Computed values

MoTaB3 (Cmcm) | r2SCAN | first-neighbor distance r(B–B): 1.79 Å | shortest Mo–B distance: 2.27 Å | shortest Ta–B distance: 2.41 Å
Al6AgLa (P4/mmm) | r2SCAN | first-neighbor distance r(Al–Al): 2.51 Å | shortest Ag–Al distance: 2.64 Å | shortest La–Al distance: 3.40 Å
Y2PtSi3 (P6/mmm) | r2SCAN | first-neighbor distance r(Si–Si): 2.33 Å | shortest Pt–Si distance: 2.35 Å | shortest Y–Si distance: 3.11 Å | shortest Y–Pt distance: 3.12 Å
CrTa2B6 (P6/mmm) | r2SCAN | first-neighbor distance r(B–B): 1.77 Å | shortest Cr–B distance: 2.33 Å | shortest Ta–B distance: 2.41 Å
Pu2LiK3Se6 (C2/m) | r²SCAN+rVV10 | shortest Pu–Se distance: 2.83 Å | shortest Li–Se distance: 2.89 Å | shortest K–Se distance: 3.26 Å
ULi2NaCl6 (R3) | r²SCAN+U | shortest Li–Cl distance: 2.49 Å | shortest Na–Cl distance: 2.77 Å | shortest U–Cl distance: 2.77 Å
LaNbP2O12S (Cc) | r2SCAN | shortest S–O distance: 1.45 Å | shortest P–O distance: 1.49 Å | shortest Nb–O distance: 1.90 Å | shortest La–O distance: 2.31 Å
Ba4PdAu (C2/c) | r²SCAN+rVV10 | shortest Ba–Pd distance: 3.10 Å | shortest Ba–Au distance: 3.20 Å
LaPt4Sn (F-43m) | r2SCAN | first-neighbor distance r(Pt–Pt): 2.71 Å | shortest Pt–Sn distance: 3.19 Å | shortest La–Pt distance: 3.20 Å
In5I6 (C2/m) | r²SCAN+rVV10 | shortest In–I distance: 3.28 Å
Cu4Pd7Ni (P-1) | r2SCAN | shortest Ni–Pd distance: 2.60 Å | shortest Pd–Cu distance: 2.60 Å
TlFe(AsO4)2 (I-4m2) | r²SCAN+U | shortest As–O distance: 1.69 Å | shortest Fe–O distance: 2.15 Å | shortest Tl–O distance: 2.22 Å
HfPu3Li4S8 (R-3m) | r2SCAN | shortest Hf–S distance: 2.59 Å | shortest Li–S distance: 2.69 Å | shortest Pu–S distance: 2.78 Å
Cs2NaTlI4 (P2/m) | r²SCAN+rVV10 | shortest Na–I distance: 3.32 Å | shortest Tl–I distance: 3.48 Å | shortest Cs–I distance: 3.72 Å
Hf8C2N3 (C2/m) | r2SCAN | shortest Hf–N distance: 2.20 Å | shortest Hf–C distance: 2.24 Å
Zr2TaZn (P4/mmm) | r2SCAN | shortest Zr–Zn distance: 2.93 Å | shortest Zr–Ta distance: 2.95 Å